{"compound": "amorphous In-Ga-Zn oxide (In:Ga:Zn = 1:4:1)", "system": "H atom (of a hydroxyl; nearest O at 0.981 and 1.80 Å; its O has Ga at 2.00 Å (which has 5 O), Zn at 2.00 Å (4 O), Zn at 2.12 Å (4 O)) at interstitial H (charge -1; as a hydroxyl; nearest metals Zn at 2.4 Å, Ga at 2.5 Å, Zn at 2.6 Å, Ga at 2.6 Å and In at 3.1 Å)", "method": "LAK on r2SCAN geometries", "remark": "such values missed their lab check, which had only other elements; a learned potential made the glass; metals trap two of the electrons, and in HSE06 such forms are almost never as stable as charge +1; includes a lasting rearrangement of the glass", "²H quadrupole coupling constant C_Q [MHz]": 0.236, "asymmetry parameter of the nuclear quadrupole interaction": 0.01}
{"compound": "vacant O site in amorphous In–Ga–Zn oxide (In:Ga:Zn = 5:1:3)", "system": "168-atom supercell, sample 2", "method": "HSE06 (relaxed in HSE06)", "remark": "a learned potential made the glass; not checked against measurements; the RPA puts such levels lower in energy", "trap depth below E_C of the (+2/0) level, with the energetically preferred site taken for each charge [eV]": -0.54}
{"compound": "isolated Mn(ads) on biaxially strained Ir(111) (ε = −1.5%, compressive)", "method": "transition-state theory on r2SCAN+rVV10", "remark": "not checked against measurements; only a scale, as the barrier is under 3 kT", "jump rate per path along the easiest diffusion direction at 400 °C [s⁻¹]": 1.4e+11}
{"compound": "Pb2ZrTiO6", "space_group": "R3m", "system": "Au on Zr's site, with the pure elements as reservoirs", "method": "r2SCAN with HSE06 band edges", "remark": "not checked against measurements", "formation energy (E_F = E_g/2) [eV]": 9.94, "favored charge state for the Fermi level at the gap center [e]": -3}
{"compound": "cubic diamond (C)", "system": "magnesium-vacancy complex, charge -2, spin 1, about D3d symmetry, nucleus: Mg with 6 C at 2.06 to 2.07 Å, part of the defect, 2.06 Å from the atom with the most spin", "method": "DD-PBE0 on HSE06 geometries", "²⁵Mg quadrupolar coupling constant C_Q [MHz]": -8.76, "Voronoi spin population of the atom [electrons]": 0.052}
{"compound": "2H-MoS2", "system": "tin-for-sulfur substitution", "method": "HSE06", "ZPL position for electron capture by a center of charge 0 [eV]": 0.73, "classical CC-diagram barrier to nonradiative electron trapping by a defect of charge 0 [eV]": 0.55, "vertical emission energy for radiative electron capture by the 0 state [eV]": 0.58}
{"compound": "the aqueous cleavage of the Si-O bond of Si(C6H5)(OH)2-OSiH3 (a cluster model of a low-k film or a silane's monolayer) by H3PO4", "system": "3 further explicit waters, etchant at 1 mol/L, associative path", "method": "LC-ωPBE-D3(BJ)/SMD//B3LYP-D4", "remark": "this method missed its lab check; the change with temperature is unreliable", "log₁₀(k_TST/s⁻¹) per bond (80 °C, [etchant] = 1 M)": 1.7, "log₁₀(k_TST/s⁻¹) per bond (160 °C, [etchant] = 1 M)": 1.9}
{"compound": "α-quartz SiO2", "space_group": "P3221", "system": "S on O's site next to Sn on Si's site, net spin 0 μB at charge +2 and 1 μB at charge +1, in a metastable form at charge +2", "method": "r2SCAN", "remark": "it has rearranged away from the named sites; one charge is never the lowest (negative U); one charge would lose its carrier to a band; this method missed its lab check", "ε(1+/2+) − E_v [eV]": -0.48, "E_c − ε(1+/2+) [eV]": 7.09}
{"compound": "Si(111) with adsorbed H covering the rest of the surface", "system": "band of the bend of GeH bonded to three Si (2 modes per cell) at the reacting site before the step Cl* + H* → HCl(g) (at two neighbouring top atoms (Ge-Cl and Ge-H)), simulation cell of 1.2 nm²", "method": "PBEsol", "harmonic freq. (intensity-weighted avg.) [cm⁻¹]": 546}
{"compound": "InAlP2", "space_group": "P-4m2", "system": "platinum-for-aluminum substitution, at the chemical-potential limit giving the lowest formation energy, Δμ(Pt) = -1.34 eV, Δμ(Al) = -0.98 eV (elemental references)", "method": "r2SCAN with HSE06 band edges", "remark": "not checked against measurements", "formation energy (E_F = E_g/2) [eV]": 2.40}
{"compound": "CH2-bridged OSG (SiCOH) with CH2 at 25% of the bridging sites (modeled as Si32C16O48H32)", "system": "reaction Si-C + CH3OH → Si-OCH3 + H-C of one molecule with one Si-C bond, product configuration for scission of one 1.85 Å bond selected as typical, originally with 2 O and 2 C on the attacked Si and 2 H and 2 Si on the outgoing C, whose other bonds lay at 109°, 109° and 110° to it", "method": "r2SCAN+rVV10", "remark": "the glass is a bond-switching model", "net atomic charge on the attacked Si (Bader) [e]": 3.12, "leaving C Bader charge [e]": -0.82, "Bader charge on the O atom of the molecule [e]": -1.40, "Bader charge q(H) of the transferred atom [e]": 0.06}
{"compound": "gas-phase dissociative ionization e⁻ + IrCp(vtms)(CO) → IrCp(CO) + SiMe3(vinyl)⁺ + 2 e⁻", "system": "vtms: vinyltrimethylsilane", "method": "PBE0-D3(BJ)//ωB97X-D3(BJ)", "remark": "not checked against measurements; a ground state's spin is unsure", "0 K thermochemical threshold energy [eV]": 11.71}